Simulation summary

| formula | system | theory | remark | result |
|---|---|---|---|---|
| hfac* + NH3* → Hhfac* + NH2* on Rh(100) | Hhfac: hexafluoroacetylacetone (enol), hfac: hexafluoroacetylacetonate | RPBE//rev-vdW-DF2 | not checked against measurements | reaction energy (each species adsorbed separately) 0.03 eV |
| Ir(CH2CHCHCH2)_ads → Ir_ads + CH2CHCHCH2_ads on iridium (100) | - | r2SCAN+rVV10//rev-vdW-DF2 | this method puts whole depositions too far uphill | reaction energy (each species adsorbed separately) -0.01 eV |
| CH3CCH(ads) → CH2CCH(ads) + H(ads) on tetragonal MoSi2(110) (Mo/Si termination) | - | optB88-vdW//rev-vdW-DF2 | not checked against measurements | reaction energy (each species adsorbed separately) 0.56 eV |
| CH3OH* → CH3O* + H* on Mo(321) precovered with 3.6 N(CH3)2/nm² | A = 1.11 nm² | r2SCAN+rVV10//rev-vdW-DF2 | not checked against measurements | reaction energy (each species adsorbed separately) -2.06 eV |
| a-Nb2O5 | reaction Nb-O + HF → Nb-F + H-O of one molecule with one Nb-O bond, lowest value found among bonds of this type | rev-vdW-DF2 on r2SCAN+rVV10 geometries | the same calculation in r2SCAN+rVV10 missed its lab check on reaction energies; a learned potential made the glass; the search is unsure in glasses with a metal; the attacked bond doesn't fully break | reaction energy (from the free gas and the empty glass, negative if favourable) -1.37 eV |
| the reaction CH3C(O)CHC(CH2)O* → CH3CCHC(CH2)O* + O* on Al-terminated NiAl(100) | - | r2SCAN+rVV10//rev-vdW-DF2 | not checked against measurements | reaction energy (each species adsorbed separately) -0.28 eV |
| the reaction ZrI4* + Al* → ZrI3* + AlI* on Al-terminated D023-ZrAl3(110) | - | rev-vdW-DF2 | this method puts whole depositions too far uphill | reaction energy (each species adsorbed separately) 0.50 eV |
| F-terminated Si0.5Ge0.5(100)-(2×1) surface with one F per dimer atom | etch step (*Ge)(*GeF)(*Si)SiF + F(g) → (*GeF)(*Si)SiF2 + *Ge• (F• breaking the Si-Ge back bond, from the Si side), four-coordinate silicon site, initial bond distances 1.59 Å to fluorine, 2.36 Å to silicon, 2.39 and 2.47 Å to germanium, 1.22 nm² cell | RPBE//r2SCAN+rVV10 | not checked against measurements; its electronic state is in doubt; one random arrangement of the alloy | reaction energy (from the separated reactants to the product) -3.49 eV |
| SiH2Cl2(a) → SiHCl2(a) + H(a) on Si-terminated NbSi2(10-12) predosed to a coverage of 6.5 Br atoms/nm² | A = 1.53 nm² | optB88-vdW//rev-vdW-DF2 | not checked against measurements; the surface itself rearranges; an adsorbed state may be short-lived | reaction energy (each species adsorbed separately) 0.52 eV |
| Al(CH3)2F(a) → Al(CH3)F(a) + CH3(a) at the Al-terminated Ni2Al3(10-11) surface | - | RPBE//rev-vdW-DF2 | this method puts whole depositions too far uphill | reaction energy (each species adsorbed separately) -0.23 eV |
| the reaction CH3CCH2* → CH2CCH2* + H* on Hf/N-terminated HfN(100) | - | rev-vdW-DF2 | not checked against measurements | reaction energy (each species adsorbed separately) -0.08 eV |
| reduced-density amorphous SiO2 | reaction Si-O + NH3 → Si-NH2 + H-O of one molecule with one Si-O bond, mean value for 3 representative bonds | PBE0-D3(BJ) on r2SCAN+rVV10 geometries | the same calculation in r2SCAN+rVV10 missed its lab check on reaction energies; the glass is a bond-switching model | reaction energy (from the free gas and the empty glass, negative if favourable) 0.86 eV |